Simulation summary

[RPBE//rev-vdW-DF2] reaction Ru(EtCp)(dmpd)(g) + 4 CH3CH2OH(g) → Ru(s) + 4 CH3CHO(g) + 7 C2H4(g), dmpd: 2,4-dimethylpentadienyl (remark: this method missed its lab check, putting depositions too far uphill): reaction energy from total electronic energies = 3.93 eV, Gibbs reaction energy at 200 °C, all gases at 1 bar each = -1.78 eV, Gibbs reaction energy at 300 °C, all gases at 1 bar each = -2.81 eV, Gibbs reaction energy at 400 °C, all gases at 1 bar each = -3.83 eV
[r²SCAN+rVV10//rev-vdW-DF2] the reaction MoCp(CO)2(NO)(g) + 5 O2(g) → Mo(s) + 6 CO2(g) + CO(g) + 5/2 H2(g) + 1/2 N2(g) (remark: this method missed its lab check, putting depositions too far uphill): reaction energy from total electronic energies = -20.27 eV, Gibbs reaction energy at 200 °C, all gases at 1 bar each = -22.87 eV, Gibbs reaction energy at 300 °C, all gases at 1 bar each = -23.33 eV, Gibbs reaction energy at 400 °C, all gases at 1 bar each = -23.80 eV
[r²SCAN+rVV10//rev-vdW-DF2] the reaction Rh(EtCp)(CO)2(g) → Rh(s) + cyclo[C(CHCH3)CHCHCHCH](g) + 2 CO(g) + 1/2 H2(g) (remark: this method missed its lab check, putting depositions too far uphill): reaction energy from total electronic energies = 2.80 eV, Gibbs reaction energy at 200 °C, all gases at 1 bar each = 0.80 eV, Gibbs reaction energy at 300 °C, all gases at 1 bar each = 0.44 eV, Gibbs reaction energy at 400 °C, all gases at 1 bar each = 0.08 eV
[rev-vdW-DF2] reaction Ir(MeCp)(cod)(g) + 14 (CH3)2NNH2(g) → Ir(s) + 14 CH3NCH2(g) + 14 HCN(g) + 47/2 H2(g), cod: 1,5-cyclooctadiene (remark: this method missed its lab check, putting depositions too far uphill): reaction energy from total electronic energies = 26.17 eV, Gibbs reaction energy at 200 °C, all gases at 1 bar each = -6.31 eV, Gibbs reaction energy at 300 °C, all gases at 1 bar each = -11.64 eV, Gibbs reaction energy at 400 °C, all gases at 1 bar each = -17.06 eV
[RPBE//rev-vdW-DF2] reaction MoOCl4(g) + 5 SiH3Cl(g) → MoSi2(s) + 2 SiCl2(g) + SiO(g) + 5 H2(g) + 5 HCl(g) (remark: this method missed its lab check, putting depositions too far uphill): reaction energy from total electronic energies = 3.89 eV, Gibbs reaction energy at 200 °C, all gases at 1 bar each = -0.57 eV, Gibbs reaction energy at 300 °C, all gases at 1 bar each = -1.42 eV, Gibbs reaction energy at 400 °C, all gases at 1 bar each = -2.27 eV
[rev-vdW-DF2] reaction Co(CO)3(NO)(g) + Si2H6(g) → CoSi2(s) + 3 CO(g) + 1/2 H2(g) + NH3(g) + H2O(g) (remark: this method missed its lab check, putting depositions too far uphill): reaction energy from total electronic energies = -2.25 eV, Gibbs reaction energy at 200 °C, all gases at 1 bar each = -4.10 eV, Gibbs reaction energy at 300 °C, all gases at 1 bar each = -4.52 eV, Gibbs reaction energy at 400 °C, all gases at 1 bar each = -4.94 eV
[r²SCAN+rVV10//rev-vdW-DF2] reaction 3 CoSi2(s) + [CoCl2]2(g) → 5 CoSi(s) + SiCl4(g) (remark: this method missed its lab check, putting depositions too far uphill): reaction energy from total electronic energies = -4.84 eV, Gibbs reaction energy at 200 °C, all gases at 1 bar each = -4.35 eV, Gibbs reaction energy at 300 °C, all gases at 1 bar each = -4.26 eV, Gibbs reaction energy at 400 °C, all gases at 1 bar each = -4.16 eV
[rev-vdW-DF2] reaction Ni(EtCp)2(g) + 2 SiH3N(CH3)2(g) → NiSi2(s) + 2 cyclo[C(CCH2)CHCHCHCH](g) + 2 CH3NCH2(g) + 7 H2(g) (remark: this method missed its lab check, putting depositions too far uphill): reaction energy from total electronic energies = 6.78 eV, Gibbs reaction energy at 200 °C, all gases at 1 bar each = 0.61 eV, Gibbs reaction energy at 300 °C, all gases at 1 bar each = -0.41 eV, Gibbs reaction energy at 400 °C, all gases at 1 bar each = -1.45 eV
[RPBE//rev-vdW-DF2] reaction Sc(acac)3(g) + 3 [AlI3]2(g) + 6 H2(g) → Al3Sc(s) + 3 Al(acac)I2(g) + 12 HI(g), acac: acetylacetonate (remark: this method missed its lab check, putting depositions too far uphill): reaction energy from total electronic energies = 10.72 eV, Gibbs reaction energy at 200 °C, all gases at 1 bar each = 6.74 eV, Gibbs reaction energy at 300 °C, all gases at 1 bar each = 6.00 eV, Gibbs reaction energy at 400 °C, all gases at 1 bar each = 5.28 eV